Zr2YN3 (space group P-3m1, no. 164), spin-orbit: if heavy; anisotropic Eliashberg theory in r2SCAN; superconducting temperature by anisotropic Eliashberg theory in r2SCAN, with any correction for spin-orbit coupling: 9.2 K